Calculated properties

Task: estimate the ωB97X-D3(BJ) result for gaseous TiF4(SMe2)⁻ (doublet, anion of: (dimethyl sulfide)tetrafluorotitanium).
Answer: largest F-Ti-S angle 172 degrees